pseudomorphic Au film on Rh(111), 2 ML thick | r²SCAN+rVV10 (remark: the slab's magnetism may be an artefact) | electron work function: 5.43 eV | closest film–substrate contact to Rh, first film layer: 2.87 Å | QTAIM (Bader) charge per atom of the first layer: -0.05 e | layer-resolved Hirshfeld spin moment per atom of the top layer, absolute value: 0.00 μ_B | d-band center of the top layer relative to the Fermi level: -3.96 eV
Ir (Fm-3m), free-standing 1.16 nm thick (100) film, 6 atomic layers, with 6.7 Cl atoms/nm² adsorbed in an ordered layer on the top face | RPBE on rescaled r²SCAN geometries (remark: this method missed its lab check on elements' work functions) | average work function of the top and bottom surfaces: 5.36 eV
C$_6$H$_6$ overlayer on CsCl-structured RuSi(110) with both Ru and Si exposed, in-plane cell area 1.7 nm² | rev-vdW-DF2 | Φ(θ = 0.6 nm⁻²): 4.62 eV | average QTAIM (Bader) charge per adsorbate at 0.6 nm⁻²: -0.13 e | Φ(θ = 1.2 nm⁻²): 4.26 eV | average QTAIM (Bader) charge per adsorbate at 1.2 nm⁻²: -0.18 e
CH$_3$CH(CH$_2$)CH$_3$ on RhAl(110) with mixed Al/Rh termination, in-plane cell area 1.01 nm² | rev-vdW-DF2 (remark: a forced packing, past saturation) | Φ(θ = 6.9 nm⁻²): 4.08 eV | average QTAIM (Bader) charge per adsorbate at 6.9 nm⁻²: -0.49 e
SiH$_3$ on CoSi$_2$(110) with mixed Co/Si termination, in-plane cell area 1.21 nm² | rev-vdW-DF2 | Φ(θ = 9.9 nm⁻²): 4.50 eV | average QTAIM (Bader) charge per adsorbate at 9.9 nm⁻²: -0.08 e
pseudomorphic Ni film on Co(0001), 2 ML thick | r²SCAN+rVV10 | electron work function: 4.96 eV | closest film–substrate contact to Co, first film layer: 2.46 Å | QTAIM (Bader) charge per atom of the first layer: -0.03 e | layer-resolved Hirshfeld spin moment per atom of the top layer, absolute value: 0.78 μ_B | d-band center of the top layer relative to the Fermi level: -1.78 eV
lone molybdenum adatom on suspended monolayer 1H-TaS$_2$ with a tantalum monovacancy, adsorption geometry, 47-atom sheet under periodic boundary conditions | rev-vdW-DF2 | work function of the face carrying the atom: 6.10 eV
clean ruthenium (0001) surface, full inhibitor layer of benzenethiol (bound by PhSH → C6H5* + S* + ½ H2), 1.9 molecules per nm² in a 1.57 nm² surface cell | r²SCAN+rVV10 (remark: the first product reacted further; this form may be reached only by further steps) | electron work function: 4.12 eV
atomic aluminum adsorbed as a layer on Mo(321), in-plane cell area 1.11 nm² | rev-vdW-DF2 (remark: lies above a mixture of thinner and denser layers in rev-vdW-DF2) | Φ(θ = 11.7 nm⁻²): 4.55 eV | average QTAIM (Bader) charge per adsorbate at 11.7 nm⁻²: 0.29 e | Φ(θ = 12.6 nm⁻²): 4.56 eV | average QTAIM (Bader) charge per adsorbate at 12.6 nm⁻²: 0.28 e | Φ(θ = 14.4 nm⁻²): 4.52 eV | average QTAIM (Bader) charge per adsorbate at 14.4 nm⁻²: 0.26 e
I/Al(111) with 10.9 I atoms nm⁻² adsorbed on the originally clean surface, surface area of 0.83 nm² per cell | r²SCAN+rVV10 (remark: a rebuilt layer, which a real surface needn't reach; this method missed its lab check on level shifts) | WF: 5.45 eV | work-function difference, modified minus unmodified surface: 1.27 eV
adlayer of dmbd on Al-terminated RuAl(100), 1.61 nm² cell, dmbd: 2,3-dimethylbutadiene | rev-vdW-DF2 (remark: a forced packing, past saturation) | Φ(θ = 3.7 nm⁻²): 3.84 eV | average QTAIM (Bader) charge per adsorbate at 3.7 nm⁻²: -1.16 e | Φ(θ = 4.3 nm⁻²): 3.94 eV | average QTAIM (Bader) charge per adsorbate at 4.3 nm⁻²: -1.30 e
adsorbate layer of (CH$_3$)$_3$CN on TaSi$_2$(10$\bar{1}$2) with Si termination, in-plane cell area 1.53 nm² | rev-vdW-DF2 | Φ(θ = 2.6 nm⁻²): 3.58 eV | average QTAIM (Bader) charge per adsorbate at 2.6 nm⁻²: -1.39 e | Φ(θ = 3.3 nm⁻²): 3.59 eV | average QTAIM (Bader) charge per adsorbate at 3.3 nm⁻²: -1.28 e | Φ(θ = 3.9 nm⁻²): 3.42 eV | average QTAIM (Bader) charge per adsorbate at 3.9 nm⁻²: -1.33 e
elemental tantalum (Im$\bar{3}$m), isolated [100] wire in vacuum, 1.32 nm in diameter,, 25 atoms/cell | RPBE on rescaled r²SCAN geometries (remark: this method missed its lab check on elements' work functions) | Φ: 4.06 eV
Cl-covered TiN(100) at a coverage of 2.8 Cl atoms/nm², starting from the clean surface, surface area of 0.71 nm² per cell | RPBE//r²SCAN+rVV10 | WF: 5.02 eV | work-function difference, modified minus unmodified surface: 2.39 eV
single Pt atom on free-standing graphene with a four-atom hole made by removing one C and the three atoms bonded to it, whose 6 rim atoms each carry one H, adsorption geometry, 74-atom sheet under periodic boundary conditions | r²SCAN+rVV10 | work function of the face carrying the atom: 4.26 eV
pseudomorphic Ir film on Ag(111), 3 ML thick | r²SCAN+rVV10 | electron work function: 5.33 eV | closest film–substrate contact to Ag, first film layer: 2.85 Å | QTAIM (Bader) charge per atom of the first layer: -0.11 e | layer-resolved Hirshfeld spin moment per atom of the top layer, absolute value: 0.00 μ_B | d-band center of the top layer relative to the Fermi level: -1.99 eV
WC (P-6m2), free-standing 0.71 nm thick (0001) film, 5 atomic layers, both faces W-terminated | DFT (r2SCAN) (remark: this method missed its lab check on elements' work functions) | Φ: 5.04 eV
pseudomorphic Hf on Ti(0001), 2 monolayers | r²SCAN+rVV10 (remark: the slab's magnetism may be an artefact) | electron work function: 4.65 eV | closest film–substrate contact to Ti, first film layer: 3.03 Å | layer-resolved Hirshfeld spin moment per atom of the top layer, absolute value: 0.49 μ_B | d-band center of the top layer relative to the Fermi level: 1.71 eV
pseudomorphic W film on Os(0001), 3 ML thick | r²SCAN+rVV10 | electron work function: 5.43 eV | closest film–substrate contact to Os, first film layer: 2.73 Å | QTAIM (Bader) charge per atom of the first layer: 0.31 e | layer-resolved Hirshfeld spin moment per atom of the top layer, absolute value: 0.00 μ_B | d-band center of the top layer relative to the Fermi level: 0.13 eV
adsorbed CO on the Si-terminated (112) surface of tetragonal WSi$_2$, in-plane cell area 1.24 nm² | rev-vdW-DF2 (remark: the surface itself rearranges; at best metastable in rev-vdW-DF2) | Φ(θ = 8.0 nm⁻²): 5.59 eV | average QTAIM (Bader) charge per adsorbate at 8.0 nm⁻²: -0.59 e | Φ(θ = 12.1 nm⁻²): 5.55 eV | average QTAIM (Bader) charge per adsorbate at 12.1 nm⁻²: -0.92 e
single Hf atom on freestanding graphene with a V3 defect, adsorption geometry, 69-atom sheet under periodic boundary conditions | r²SCAN+rVV10 | work function of the face carrying the atom: 4.23 eV
adlayer of atomic P on Si-terminated PtSi(011) (axes b < a < c), in-plane cell area 1.58 nm² | rev-vdW-DF2 | Φ(θ = 7.6 nm⁻²): 5.05 eV | average QTAIM (Bader) charge per adsorbate at 7.6 nm⁻²: -0.21 e | Φ(θ = 10.1 nm⁻²): 5.12 eV | average QTAIM (Bader) charge per adsorbate at 10.1 nm⁻²: -0.19 e
copper (Fm$\bar{3}$m), isolated [111] wire in vacuum, 0.85 nm in diameter,, 31 atoms/cell | DFT (r2SCAN) (remark: this method missed its lab check on elements' work functions) | Φ: 4.31 eV
niobium disilicide (P6$_2$22), self-supporting film (orientation (10$\bar{1}$0), thickness 0.37 nm), 5 atomic planes, both surfaces truncated at the Si plane 0.66 Å above the next Si plane | PBEsol on rescaled r²SCAN geometries (remark: this method missed its lab check on elements' work functions) | Φ: 4.60 eV